First-principles data

ordered Ta<sub>0.5</sub>Nb<sub>0.5</sub>C in No. 166, neutral C vacancy (VC); r2SCAN with the RPA's correction; RPA-corrected E<sub>vac</sub> (most electronegative element): 0.56 eV
AlN (aluminium nitride), neutral N vacancy (VN); r2SCAN with the RPA's correction; RPA-corrected E<sub>vac</sub> (most electronegative element): 6.69 eV